## GaAs5 (Pna2_1)
mTASK results
computed Eg (mTASK): 0.96 eV